Simulation summary

## clean Ru(0001) surface, reaction C6H9* + H2 → hexyne + H* at a full inhibitor layer of 3-hexyne (bound by hexyne → C6H9* + ½ H2; 3.2 per nm²), lateral cell area 1.57 nm², under 10 Pa of gas
transition-state theory on optB88-vdW//r2SCAN+rVV10 results
remark: r2SCAN+rVV10 missed its lab check on layers' densities and losses
Arrhenius-form activation energy for release of the gaseous product from the surface at 250 °C: 2.26 eV
log10 of the desorption rate constant of the gaseous product in s⁻¹ at 250 °C: -2.1

## amorphous Si3N4 surface with 4.3 NH2 nm⁻² and 4.3 NH nm⁻², reaction [C2H3O2]* + Hf(MeCp)2Me2 → Me* + [C2H3O2]Hf(MeCp)2Me (Hf(MeCp)2Me2 = dimethylbis(methylcyclopentadienyl)hafnium) at a full inhibitor layer of acetic acid (bound by AcOH + NH2* → C2H3O2* + NH3; 4.3 per nm²), less one molecule per cell,, lateral cell area 1.16 nm², under 10 Pa of gas
transition-state theory on HSE06-D3(BJ)//r2SCAN+rVV10 results
remark: not checked against measurements; its edge-sharing tetrahedra may be unusually reactive; one patch of a glass that a learned potential made; the slab has a lower form; with estimated vibrations
Arrhenius-form activation energy for release of the gaseous product from the surface at 250 °C: 0.81 eV
log10 of the desorption rate constant of the gaseous product in s⁻¹ at 250 °C: 11.5

## hydroxylated m-ZrO2(-111), bridging OH coverage 4.5 nm⁻², reaction [C4H9S]* + MoCl5 → Cl* + [C4H9S]MoCl4 at a full inhibitor layer of butanethiol (bound by BuSH + OH* → C4H9S* + H2O; 3.0 per nm²), less one molecule per cell,, lateral cell area 1.33 nm², under 10 Pa of gas
transition-state theory on rev-vdW-DF2//r2SCAN+rVV10 results
remark: not checked against measurements; in the adsorbed product the ligand only bridges to the surface; with estimated vibrations
Arrhenius-form activation energy for release of the gaseous product from the surface at 400 °C: 1.49 eV
log10 of the desorption rate constant of the gaseous product in s⁻¹ at 400 °C: 8.4

## a-Ta2O5 (4.7 OH/nm²), reaction O-H* + HfCpCl3 → O-Hf(C5H5)Cl2* + HCl (HfCpCl3 = trichloro(cyclopentadienyl)hafnium), lateral cell area 1.27 nm², under 10 Pa of gas
transition-state theory on ωB97M-V//r2SCAN+rVV10 results
remark: not checked against measurements; one patch of a glass that a learned potential made; other bonds change too; the slab has a lower form; with estimated vibrations
Arrhenius-form activation energy for release of the gaseous product from the surface at 250 °C: 0.50 eV
log10 of the desorption rate constant of the gaseous product in s⁻¹ at 250 °C: 11.3

## a-SiO2 (4.1 OH/nm²), reaction C6H4N3* + H2O → benzotriazole + OH* at a full inhibitor layer of benzotriazole (bound by benzotriazole + OH* → C6H4N3* + H2O; 2.1 per nm²), lateral cell area 1.45 nm², under 10 Pa of gas
transition-state theory on rev-vdW-DF2//r2SCAN+rVV10 results
remark: r2SCAN+rVV10 missed its lab check on layers' densities and losses; one patch of a glass that a learned potential made; the slab has a lower form
Arrhenius-form activation energy for release of the gaseous product from the surface at 250 °C: 0.58 eV
log10 of the desorption rate constant of the gaseous product in s⁻¹ at 250 °C: 11.2

## a-TiO2 (4.1 OH/nm²), reaction [C5H13O2Si]* + Ru(tmm)(CO)3 → [C5H13O2Si]Ru(tmm)(CO)2* + CO (Ru(tmm)(CO)3 = tricarbonyl(trimethylenemethane)ruthenium) at a full inhibitor layer of trimethoxy(propyl)silane (bound by Si(nPr)(OMe)3 + H* → SiC5H13O2* + CH4O; 2.0 per nm²), lateral cell area 1.46 nm², under 10 Pa of gas
transition-state theory on r2SCAN+rVV10 results
remark: not checked against measurements; one patch of a glass that a learned potential made; with estimated vibrations
Arrhenius-form activation energy for release of the gaseous product from the surface at 250 °C: 0.19 eV
log10 of the prefactor of desorption of the gaseous product in s⁻¹ at 250 °C: 14.3
log10 of the desorption rate constant of the gaseous product in s⁻¹ at 250 °C: 12.5

## a-HfO2 (6.7 OH/nm²), reaction O-H* + Ru(EtCp)2 → O-Ru(EtCp)* + EtCpH (Ru(EtCp)2 = bis(ethylcyclopentadienyl)ruthenium) at a full inhibitor layer of aniline (bound by aniline + OH* → C6H6N* + H2O; 4.2 per nm²), less one molecule per cell,, lateral cell area 1.19 nm², under 10 Pa of gas
transition-state theory on rev-vdW-DF2//r2SCAN+rVV10 results
remark: not checked against measurements; one patch of a glass that a learned potential made; with estimated vibrations
Arrhenius-form activation energy for release of the gaseous product from the surface at 250 °C: 0.61 eV
log10 of the desorption rate constant of the gaseous product in s⁻¹ at 250 °C: 12.9

## clean Cu(111) surface, reaction [C6H5N]H* + SiH3(NiPr2) → [C6H5N]SiH3* + HNiPr2 (SiH3(NiPr2) = (diisopropylamino)silane) at a full inhibitor layer of aniline (bound by aniline → C6H6N* + ½ H2; 5.4 per nm²), less one molecule per cell,, lateral cell area 1.48 nm², under 10 Pa of gas
transition-state theory on optB88-vdW//r2SCAN+rVV10 results
remark: not checked against measurements; other bonds change too; with estimated vibrations
Arrhenius-form activation energy for release of the gaseous product from the surface at 250 °C: 0.56 eV
log10 of the desorption rate constant of the gaseous product in s⁻¹ at 250 °C: 11.0

## amorphous Si2N2O with 1.7 NH2, 3.4 OH and 3.4 NH per nm², reaction O-H* + SiHCl3 → O-SiHCl2* + HCl, 1.18 nm² cell, gas at 10 Pa
transition-state theory on HSE06-D3(BJ)//r2SCAN+rVV10 results
remark: not checked against measurements; its edge-sharing tetrahedra may be unusually reactive; one patch of a glass that a learned potential made; the adsorbed by-product has given its proton to another atom; the slab has a lower form
Arrhenius-form activation energy for release of the gaseous product from the surface at 250 °C: 0.64 eV
log10 of the desorption rate constant of the gaseous product in s⁻¹ at 250 °C: 9.9

## TiN(111) capped by 1 ML O in the next-layer N positions, with one in three O bearing H, reaction O-H* + TiCl4 → O-TiCl3* + HCl, lateral cell area 0.93 nm², under 10 Pa of gas
transition-state theory on r2SCAN+rVV10 results
remark: not checked against measurements; a structure isn't fully relaxed
Arrhenius-form activation energy for release of the gaseous product from the surface at 250 °C: 0.13 eV
log10 of the prefactor of desorption of the gaseous product in s⁻¹ at 250 °C: 13.8
log10 of the desorption rate constant of the gaseous product in s⁻¹ at 250 °C: 12.6

## Cu2O(100) with 5.6 bridging OH per nm² (a model of copper's native oxide), reaction O-H* + HfCp2Cl2 → O-Hf(C5H5)2Cl* + HCl (HfCp2Cl2 = dichlorobis(cyclopentadienyl)hafnium), 1.43 nm² cell, gas at 10 Pa
transition-state theory on r2SCAN+rVV10 results
remark: not checked against measurements
Arrhenius-form activation energy for release of the gaseous product from the surface at 250 °C: 0.34 eV
log10 of the prefactor of desorption of the gaseous product in s⁻¹ at 250 °C: 15.5
log10 of the desorption rate constant of the gaseous product in s⁻¹ at 250 °C: 12.2

## amorphous Al2O3 with 7.2 OH per nm², carrying the product of Mo(C6H6)2 → Mo(C6H6)* + C6H6, reaction Mo(C6H6)* + H2 → Mo(H2)* + C6H6 (with the co-reactant's H-H bond parted), 1.11 nm² cell, gas at 10 Pa
transition-state theory on HSE06-D3(BJ)//r2SCAN+rVV10 results
remark: not checked against measurements; an upper limit; its electronic state is in doubt; one patch of a glass that a learned potential made; the adsorbed product is no minimum; the precursor's own reaction is doubtful; the slab has a lower form
Arrhenius-form activation energy for release of the gaseous product from the surface at 250 °C: 0.75 eV
log10 of the desorption rate constant of the gaseous product in s⁻¹ at 250 °C: 8.1

## wz-CoO(0001) with 5.7 bridging OH nm⁻², as a model of the native oxide on cobalt, reaction O-H* + Hf(OiPr)4 → O-Hf(OiPr)3* + iPrOH (Hf(OiPr)4 = tetraisopropoxohafnium), lateral cell area 1.40 nm², under 10 Pa of gas
transition-state theory on rev-vdW-DF2//r2SCAN+rVV10 results
remark: not checked against measurements; this method nearly closes the oxide's gap
Arrhenius-form activation energy for release of the gaseous product from the surface at 250 °C: 0.43 eV
log10 of the desorption rate constant of the gaseous product in s⁻¹ at 250 °C: 12.9

## Si(100) (2×1) reconstructed surface with every dimer atom capped by one H, reaction Mo(C6H6)2 → Mo(C6H6)* + C6H6, lateral cell area 1.18 nm², under 10 Pa of gas
transition-state theory on r2SCAN+rVV10 results
remark: not checked against measurements; other bonds change too
Arrhenius-form activation energy for release of the gaseous product from the surface at 250 °C: 0.27 eV
log10 of the prefactor of desorption of the gaseous product in s⁻¹ at 250 °C: 15.1
log10 of the desorption rate constant of the gaseous product in s⁻¹ at 250 °C: 12.5

## disordered RuO2 layer on Ru(0001), with 3.8 OH per nm² (a model of ruthenium's native oxide), reaction OH* + aniline → NHPh* + H2O, 1.57 nm² cell, gas at 10 Pa
transition-state theory on optB88-vdW//r2SCAN+rVV10 results
remark: not checked against measurements; its electronic state is in doubt; one patch of a glass that a learned potential made
Arrhenius-form activation energy for release of the gaseous product from the surface at 250 °C: 0.72 eV
log10 of the desorption rate constant of the gaseous product in s⁻¹ at 250 °C: 10.1